r2SCAN+rVV10 run on Co1 Se4 Ti1 (P2/m) finished: absorptive part ε2 of the interband dielectric function averaged from 800 to 2500 nm = 14
r2SCAN+rVV10 run on HgZnSe2 (Pnma) finished: hole effective mass along the b axis = 0.14 m_0, hole effective mass along a = 1.3 m_0, hole effective mass along c = 2.4 m_0
r²SCAN run on C2 Ga1 Hf4 Sn1 (P-6m2) finished: DOS(EF) = 0.26 per eV per atom
HSE run on Ba5Rh2O9 (P321) finished: calculated bandgap = 1.14 eV
r2SCAN+rVV10 run on C8H12Br4CuN6 (P21/c) finished: convex hull distance ΔE_hull = 168 meV per atom, cohesive energy = 4.35 eV per atom, mass density = 2.68 g/cm^3
HSE run on K2LiTe2 (C2/m) finished: calculated bandgap = 2.01 eV
r²SCAN run on Fe1 Pt5 (Amm2) finished: electric field gradient (EFG) Vzz at iron nuclei = 3.73 ×10²¹ V/m², quadrupole asymmetry parameter for iron = 0.18
r²SCAN run on Co1 La8 Pt1 Rh2 (P2/m) finished: nearest-neighbour La–Co distance = 2.69 Å, nearest-neighbour La–Rh distance = 2.81 Å, nearest-neighbour La–Pt distance = 2.91 Å